Computed values

B at the coincidence interface of Mo(110) with Si-terminated 3C-SiC(111), one solute atom per 0.84 nm², matched at 6:5 surface cells, rotated by 19.5°, SiC strained by 2.3% and 0.2%
functional: r2SCAN
remark: this method missed its lab check; an idealized interface, with no sites tried inside the SiC; includes a transfer of charge that parted faces wouldn't have
change in ideal work of separation per segregant atom, Rice-Wang thermodynamic model, segregant on the SiC fracture surface (negative if embrittling): -0.22 eV
W_sep(segregated) − W_sep(clean) per unit area, solute on the SiC fracture surface: -0.04 J/m²

amorphous phase of In-Ga-Zn-O with 5:1:6 cation stoichiometry, Zn atom (bonded to 4 O; 3.75 Å from the defect) at an O vacancy holding one H (charge +1; as H on metal; the missing O was bonded to 1 In, 1 Ga and 2 Zn; nearest metals Zn at 1.9 Å, In at 2.0 Å, Ga at 2.9 Å, Zn at 3.5 Å and Zn at 3.6 Å)
functional: r2SCAN
remark: such values missed their lab check; a learned potential made the glass; includes a lasting rearrangement of the glass
⁶⁷Zn quadrupolar coupling constant C_Q: 18.4 MHz
asymmetry ηQ of the quadrupole coupling tensor: 0.42

diamond cubic Si [Fd-3m], Au on Si's site next to B on Si's site, charge 0, spin 1, about C1 symmetry, nucleus: B with 3 Si at 2.05 to 2.06 Å and 1 Au at 2.27 Å, part of the defect and with the most spin
functional: HSE06
remark: the ground state is unsure; in a test radical the isotropic part was over 25% off the all-electron value
isotropic component of the boron-11 hyperfine interaction: 11.9 MHz
axial part b of the boron-11 hyperfine tensor (where A∥ = a + 2b): 9.11 MHz

gaseous W(CO)5(N2), name: pentacarbonyl(dinitrogen)tungsten
functional: ωB97M-V without VV10//ωB97X-D3(BJ)
remark: not checked against measurements
mean static electronic polarizability volume α′: 22.0 Å^3

gas-phase dissociative electron attachment e⁻ + TiMeCl → TiMe + Cl⁻
functional: PBE0-D3(BJ)//ωB97X-D3(BJ)
remark: not checked against measurements
thermodynamic threshold energy at 0 K: 1.35 eV

OH-terminated amorphous HfO2 (6.7 OH nm⁻²), reaction O-H* + MoO2Cl2 → O-MoO2Cl* + HCl at a full inhibitor layer of 3-hexyne (bound by hexyne + H* → C6H11*; 2.5 per nm²), 1.19 nm² cell
functional: optB88-vdW//r2SCAN+rVV10
remark: not checked against measurements; an unconfirmed saddle; one patch of a glass that a learned potential made
ETS − E(separated reactants): 0.18 eV
activation barrier from the adsorbed state: 0.69 eV
ΔETS = ETS(with inhibitor) − ETS(without inhibitor), best site on each surface: 1.15 eV

hydroxylated monoclinic ZrO2(-111) facet bearing 4.5 bridging OH groups per square nanometer, reaction O-H* + butanal → O-(butanal·H)*, 1.33 nm² cell
functional: r2SCAN+rVV10
remark: this method missed its lab check on barriers
ETS − E(separated reactants): -0.61 eV

splitting of surface-bound NiO into adsorbed nickel and oxygen atoms on Ni(111)
functional: r2SCAN+rVV10//rev-vdW-DF2
remark: the same calculation in rev-vdW-DF2 missed its lab check; the saddle has no imaginary mode on a rigid slab
intrinsic activation energy of the surface step, from the adsorbed reactant: 0.12 eV

reaction [SiF4(H2O)2] (octahedral, singlet) → [SiF4(H2O)] (trigonal bipyramidal, singlet) in water, balanced by liquid water
functional: r2SCAN-D4/SMD//B3LYP-D4 with no outer waters
remark: not checked against measurements
standard Gibbs energy change (ΔG°, 25 °C): 9.9 kJ mol⁻¹

Cl on O's site in amorphous Ga-Zn oxide (Ga:Zn = 2:1), at an O site originally bonded to Ga at 1.87 Å, Ga at 1.90 Å, Ga at 1.94 Å, Fermi level at the conduction band minimum, against ½Cl2 and ½O2
functional: HSE06
remark: a learned potential made the glass; not checked against measurements; one site in one model
formation energy in charge state +1: 3.04 eV
formation energy in charge state -1: 3.31 eV

wurtzite AlN alloyed with Zn and Si at 8.33% and 8.33% of the cation sites, respectively, (0001) film at +3% biaxial strain, one quasi-random Al40Zn4Si4N48 cell
functional: r2SCAN
remark: not checked against measurements
static dielectric constant in the c-plane, strain-clamped: 8.86
static dielectric tensor component ε33 at fixed strain: 10.18

amorphous In-Ga mixed oxide with a molar In-to-Ga ratio of 3:1, O atom (bonded to 3 In; 3.86 Å from the defect) at interstitial H (charge -1; as a hydroxyl; nearest metals In at 2.7 Å, In at 2.7 Å, In at 2.7 Å, Ga at 2.8 Å and In at 3.2 Å)
functional: HSE06 on r2SCAN geometries
remark: such values missed their lab check; a learned potential made the glass; metals trap two of the electrons, and in HSE06 such forms are almost never as stable as charge +1; includes a lasting rearrangement of the glass
C_Q(¹⁷O): 3.89 MHz